Computed values

## zincblende GaAs, C–Li complex (C_As–Liᵢ), charge 0, C3v symmetry
RPBE at r2SCAN's lattice results
bond length r(Li–C) at the defect centre (64-site cell, one-point Brillouin-zone sampling): 2.249 Å
average C–Ga bond length (4 bonds of the defect C, 64-site supercell, single k-point): 2.091 Å